Simulation summary

NbC (Fm-3m), O migration by the interstitial mechanism, at rest O takes a site of C and pushes that atom out, at the highest saddle for diffusion in three dimensions, O next to 4 C and 3 Nb by DFT (r2SCAN) => minimum O-C distance 1.80 Å, minimum O-Nb distance 2.05 Å, O offset from the nearest ideal C position 1.54 Å, O hop length 1.00 Å